tetragonal BaS₂ [I4/mcm] was studied in r²SCAN+rVV10, where its gap slope with pressure equals -27.8 meV/GPa, its calculated gap slope with log volume equals 1.36 eV, its calculated least direct gap slope with log volume equals 0.90 eV and its hydrostatic bulk modulus equals 48.8 GPa. Within r²SCAN+rVV10, orthorhombic Ba₂CdP₂ [Cmc2₁] is found to have a gap slope with pressure of 46.5 meV/GPa, a calculated gap slope with log volume of -2.01 eV, a calculated least direct gap slope with log volume of -2.01 eV and a hydrostatic bulk modulus of 43.1 GPa. Within r2SCAN, trigonal NaTb(SO₄)₂·H₂O [P3₁21] (remark: 4f levels left out) is found to have a gap slope with pressure of 77.3 meV/GPa, a calculated gap slope with log volume of -4.91 eV, a calculated least direct gap slope with log volume of -4.91 eV and a hydrostatic bulk modulus of 63.5 GPa. triclinic Zr₂ON₂ [P1] was studied in r2SCAN, where its gap slope with pressure equals -3.6 meV/GPa, its calculated gap slope with log volume equals 0.77 eV, its calculated least direct gap slope with log volume equals 0.35 eV and its hydrostatic bulk modulus equals 212 GPa. Within r²SCAN+U, monoclinic InVSbO₆ [C2/c] is found to have a gap slope with pressure of -6.1 meV/GPa, a calculated gap slope with log volume of 1.02 eV, a calculated least direct gap slope with log volume of 1.34 eV, a log moment slope with log volume of 0.36 and a hydrostatic bulk modulus of 167 GPa. Within r2SCAN, trigonal Li₂HfF₆ [P3̄1m] is found to have a gap slope with pressure of 9.0 meV/GPa, a calculated gap slope with log volume of -0.60 eV, a calculated least direct gap slope with log volume of -0.68 eV and a hydrostatic bulk modulus of 66.4 GPa. Within r²SCAN+rVV10, W3MoTe2Se6 [P-6m2] is found to have a gap slope with pressure of 54.2 meV/GPa, a calculated gap slope with log volume of -2.08 eV, a calculated least direct gap slope with log volume of -2.08 eV and a hydrostatic bulk modulus of 38.3 GPa. monoclinic CsRbTe₅ [Cm] was studied in r²SCAN+rVV10, where its gap slope with pressure equals -141 meV/GPa, its calculated gap slope with log volume equals 2.52 eV, its calculated least direct gap slope with log volume equals 3.28 eV and its hydrostatic bulk modulus equals 17.8 GPa. Within r²SCAN+U, triclinic V₂O₃F₃ [P1] is found to have a gap slope with pressure of -11.6 meV/GPa, a calculated gap slope with log volume of 0.26 eV, a calculated least direct gap slope with log volume of 0.17 eV, a log moment slope with log volume of 0.41 and a hydrostatic bulk modulus of 22.8 GPa. Within r2SCAN, tetragonal Ca₂Mg₂GeSi [P4mm] is found to have a gap slope with pressure of -27.3 meV/GPa, a calculated gap slope with log volume of 1.39 eV, a calculated least direct gap slope with log volume of 0.92 eV and a hydrostatic bulk modulus of 50.9 GPa. Within r2SCAN, CaSe2O5 [Pbca] is found to have a gap slope with pressure of -63.4 meV/GPa, a calculated gap slope with log volume of 2.06 eV, a calculated least direct gap slope with log volume of 2.03 eV and a hydrostatic bulk modulus of 32.4 GPa. Ca2B2O5 [P21/c] was studied in r2SCAN, where its gap slope with pressure equals 51.2 meV/GPa, its calculated gap slope with log volume equals -4.60 eV, its calculated least direct gap slope with log volume equals -4.67 eV and its hydrostatic bulk modulus equals 89.7 GPa. Li3PSe4 [P-43m] was studied in r²SCAN+rVV10, where its gap slope with pressure equals -193 meV/GPa, its calculated gap slope with log volume equals 1.90 eV, its calculated least direct gap slope with log volume equals 1.74 eV and its hydrostatic bulk modulus equals 9.8 GPa. Within r²SCAN+U, orthorhombic NbVO₄ [Cmm2] is found to have a gap slope with pressure of -38.2 meV/GPa, a calculated gap slope with log volume of 7.55 eV, a log moment slope with log volume of 0.24 and a hydrostatic bulk modulus of 198 GPa. Within r2SCAN, monoclinic Ba₂PbF₈ [Cm] is found to have a gap slope with pressure of -16.0 meV/GPa, a calculated gap slope with log volume of 0.59 eV, a calculated least direct gap slope with log volume of -0.19 eV and a hydrostatic bulk modulus of 36.8 GPa. Within r2SCAN, trigonal BiAlTeO₆ [P3̄1c] is found to have a gap slope with pressure of 5.2 meV/GPa, a calculated gap slope with log volume of -0.79 eV, a calculated least direct gap slope with log volume of -0.82 eV and a hydrostatic bulk modulus of 152 GPa. orthorhombic CaYCuSe₂S [Cmcm] was studied in r2SCAN, where its gap slope with pressure equals -20.8 meV/GPa, its calculated gap slope with log volume equals 1.24 eV, its calculated least direct gap slope with log volume equals 0.03 eV and its hydrostatic bulk modulus equals 59.6 GPa. Sr2FeSbO6 [P21/c] was studied in r²SCAN+U, where its gap slope with pressure equals 9.0 meV/GPa, its calculated gap slope with log volume equals -1.50 eV, its calculated least direct gap slope with log volume equals -1.41 eV, its log moment slope with log volume equals 0.01 and its hydrostatic bulk modulus equals 165 GPa. Within r²SCAN+rVV10, rhombohedral Bi₆SnTe₁₀ [R3̄m] is found to have a gap slope with pressure of -112 meV/GPa, a calculated gap slope with log volume of 3.26 eV, a calculated least direct gap slope with log volume of 3.26 eV and a hydrostatic bulk modulus of 29.2 GPa. Within r²SCAN+rVV10, trigonal Mg₂TeSe [P3m1] is found to have a gap slope with pressure of 59.5 meV/GPa, a calculated gap slope with log volume of -2.58 eV, a calculated least direct gap slope with log volume of -2.58 eV and a hydrostatic bulk modulus of 43.3 GPa. YCrSe3 [Pnma] was studied in r2SCAN, where its gap slope with pressure equals -46.3 meV/GPa, its calculated gap slope with log volume equals 2.98 eV, its calculated least direct gap slope with log volume equals 2.98 eV, its log moment slope with log volume equals 0.39 and its hydrostatic bulk modulus equals 64.3 GPa. rhombohedral Sr₃W₂O₉ [R3̄c] was studied in r2SCAN, where its gap slope with pressure equals -14.2 meV/GPa, its calculated gap slope with log volume equals 1.18 eV, its calculated least direct gap slope with log volume equals 1.32 eV and its hydrostatic bulk modulus equals 83.4 GPa. Within r2SCAN, tetragonal Mn(BH₄)₂ [I4₁/acd] is found to have a gap slope with pressure of -93.1 meV/GPa, a calculated gap slope with log volume of 2.67 eV, a calculated least direct gap slope with log volume of 2.67 eV, a log moment slope with log volume of 0.07 and a hydrostatic bulk modulus of 28.7 GPa. Within r²SCAN+rVV10, tetragonal Sr₅Bi₃F [I4/mcm] is found to have a gap slope with pressure of 42.2 meV/GPa, a calculated gap slope with log volume of -1.45 eV, a calculated least direct gap slope with log volume of -1.45 eV and a hydrostatic bulk modulus of 34.4 GPa. Within r²SCAN+rVV10, monoclinic BaSn₂S₃ [P2₁/m] is found to have a gap slope with pressure of -38.5 meV/GPa, a calculated gap slope with log volume of 1.35 eV, a calculated least direct gap slope with log volume of 1.35 eV and a hydrostatic bulk modulus of 35.0 GPa. Within r2SCAN, TlFe2S2 [Cmcm] is found to have a gap slope with pressure of -7.3 meV/GPa, a calculated gap slope with log volume of 0.33 eV, a calculated least direct gap slope with log volume of 1.40 eV, a log moment slope with log volume of 0.22 and a hydrostatic bulk modulus of 45.8 GPa. Within r2SCAN, orthorhombic Y₂BiF₁₁ [Ibam] is found to have a gap slope with pressure of 33.5 meV/GPa, a calculated gap slope with log volume of -2.70 eV, a calculated least direct gap slope with log volume of -2.67 eV and a hydrostatic bulk modulus of 80.5 GPa. Within r²SCAN+U, tetragonal Sr₂MnF₆ [P4₂/mnm] is found to have a gap slope with pressure of -41.6 meV/GPa, a calculated gap slope with log volume of 2.77 eV, a log moment slope with log volume of 0.00 and a hydrostatic bulk modulus of 66.7 GPa. Within r²SCAN+rVV10, triclinic C₂₀H₁₄N₂ [P1̄] is found to have a gap slope with pressure of -42.0 meV/GPa, a calculated gap slope with log volume of 0.46 eV, a calculated least direct gap slope with log volume of 0.21 eV and a hydrostatic bulk modulus of 10.9 GPa. rhombohedral SrSiF₆ [R3̄] was studied in r2SCAN, where its gap slope with pressure equals 238 meV/GPa, its calculated gap slope with log volume equals -3.34 eV, its calculated least direct gap slope with log volume equals -3.54 eV and its hydrostatic bulk modulus equals 14.0 GPa. Within r²SCAN+rVV10, monoclinic TaWTeSe₃ [Pm] is found to have a gap slope with pressure of -25.1 meV/GPa, a calculated gap slope with log volume of 0.89 eV, a calculated least direct gap slope with log volume of 0.82 eV, a log moment slope with log volume of 2.09 and a hydrostatic bulk modulus of 35.5 GPa. triclinic C₁₄H₁₄MnN₁₀ [P1̄] was studied in r²SCAN+rVV10, where its gap slope with pressure equals 7.0 meV/GPa, its calculated gap slope with log volume equals -0.11 eV, its calculated least direct gap slope with log volume equals -0.21 eV, its log moment slope with log volume equals 0.00 and its hydrostatic bulk modulus equals 16.0 GPa.